First-principles data

cubic SnNi2U [Fm-3m] was studied in r2SCAN meta-GGA, where its permittivity at 633 nm (ε1) equals 2.9 and its permittivity at 633 nm (ε2) equals 18.
tetragonal NpCs4S4 [I-42m] was studied in HSE06 hybrid DFT, where its calculated band gap equals 2.92 eV.
monoclinic RhBi2S4 [C2/m] was studied in r2SCAN meta-GGA, where its nearest neighbours (Rh–S) equals 2.35 Å and its nearest neighbours (Bi–S) equals 2.66 Å.
C14H10N2Se [C2/c] was studied in r2SCAN+rVV10, where its hole mass (at 8° from the normal to the bc plane) equals 3.2 m_e, its hole mass (along b) equals 13 m_e and its hole mass (at 8° from c) equals 14 m_e.